Simulation summary

## orthorhombic Li2 Mg1 S4 Si1 (space group Pmn21), temperature: 300
Boltzmann equation in PBEsol results
isotropic average of κph at T = 300 K from the Peierls-Boltzmann equation at the PBEsol level: 7.28 W/(m·K)
smallest principal value of the PBEsol BTE lattice thermal conductivity tensor at 300 K: 4.63 W/(m·K)
ratio of highest to lowest directional lattice thermal conductivity at 300 K from the Boltzmann transport equation with PBEsol: 1.86
average fractional linewidth Γ/ω at T = 300 K from the phonon BTE with PBEsol force constants: 1.20 %
relative contribution of phonon coherences to the lattice thermal conductivity at 300 K (BTE, PBEsol): 2.19 %

## triclinic Nb2 O11 Sr6 (space group P1), (-111) surface
r²SCAN+rVV10 results
remark: perhaps lowered by a distortion
surface energy: 1.21 J m-2

## monoclinic ordered AgInTe1.5S0.5 (space group C2)
AMSET without the carriers' screening of phonons (r²SCAN's bands fitted to HSE06's, with spin-orbit coupling) results
μe (AMSET, 600 K): 300 cm2/V·s
thermoelectric power from AMSET for 10¹⁹ electrons/cm³ at 600 K: -136 uV/K
electron mobility μe at 600 K along the second-highest-mobility axis (AMSET): 287 cm2/V·s
intrinsic electron–polar-phonon scattering rate at 600 K: 42.9 per ps
polar optical phonon (POP) fraction of intrinsic electron scattering at 600 K: 94 %
electrical conductivity at an electron concentration of 10¹⁹ cm⁻³ and 600 K (AMSET): 309 S/cm

## rhombohedral ordered Cd0.8Zn0.2Te (space group R3m)
HSE06 results
a-axis lattice thermal conductivity at 300 K (BTE, HSE06): 4.66 W/(m·K)
b-axis lattice thermal conductivity at 300 K (HSE06, phonon BTE): 4.66 W/(m·K)
lattice thermal conductivity along the c axis at 300 K (BTE, HSE06): 4.48 W/(m·K)
HSE06 BTE mean free path Λ50 at 50% thermal conductivity accumulation at 300 K: 129.2 nm
Tr(κL)/3 of the isotope-pure crystal at 300 K from the phonon Boltzmann equation with HSE06: 4.66 W/(m·K)
four-phonon scattering fraction for heat-carrying phonons at 300 K (BTE, HSE06): 20.0 %

## trigonal In1 Pt2 Se3 (space group P-3m1)
Boltzmann equation in r²SCAN+rVV10 results
remark: without scattering by electrons; metallic, and in good metals electrons carry most of the heat; the lattice part leaves out scattering by electrons, so may be too high
κL anisotropy (max/min) at 300 K from the r²SCAN phonon BTE: 2.32
κ_lat along the lowest-conductivity axis (T = 300 K, BTE, r²SCAN): 1.47 W/(m·K)
isotropically averaged lattice contribution to the thermal conductivity at 300 K (vdW-corrected r2SCAN): 2.77 W/(m·K)

## ordered chalcopyrite ZnSnP2
r²SCAN+rVV10 results
atomic volume: 22.4 Å^3/atom

## tetragonal As1 Se1 Tm1 (space group P4/nmm)
Meep, on r²SCAN+rVV10 results
wire-grid polarisation extinction ratio for 248 nm light: 40.8 dB
wire-grid transmittance T at λ = 248 nm: 42 %

## hexagonal As1 Pd2 Se1 (space group P-6m2)
r²SCAN+rVV10 results
bulk modulus: 132 GPa